DFT results

formula & space group & case & theory & remark & result \\
\hline
hafnon (HfSiO4) & - & oxygen divacancy (VO–VO), charge +1, spin 1/2, about C2v symmetry, nucleus: Hf with 6 O at 2.09 to 2.21 Å, 2.93 Å from the atom with the most spin & hybrid DFT (HSE06) & - & atomic spin population (Voronoi partitioning) 0.096 electrons; d-orbital spin population in the atom's PAW sphere 0.066 electrons \\
α-quartz SiO2 & P3221, #154 & pair made of interstitial fluorine and an arsenic atom occupying a silicon lattice site (F_i–As_Si), charge -1, spin 1/2, about C1 symmetry, nucleus: Si with 4 O at 1.60 to 1.63 Å, 3.07 Å from the atom with the most spin & DD-PBE0 on HSE06 geometries & this charge is never the stable one & atomic spin population (Voronoi partitioning) 0.005 electrons \\
diamond cubic Si & Fd-3m, #227 & pair made of a substitutional platinum impurity and a substitutional arsenic impurity (PtSi–AsSi), charge 0, spin 1/2, about Cs symmetry, nucleus: Si with 3 Si at 2.34 to 2.36 Å and 1 As at 2.38 Å, 3.88 Å from the atom with the most spin, mean of 2 alike & DD-PBE0 on HSE06 geometries & - & atomic spin population (Voronoi partitioning) 0.017 electrons \\
wurtzite AlN & - & phosphorus atom occupying an aluminum lattice site (PAl), charge -3, spin 1/2, about C1 symmetry, nucleus: P with 1 N at 1.81 Å and 3 Al at 2.43 to 2.55 Å, part of the defect and with the most spin & PBEsol on HSE06 geometries & this charge is never the stable one & atomic spin population (Voronoi partitioning) 0.469 electrons \\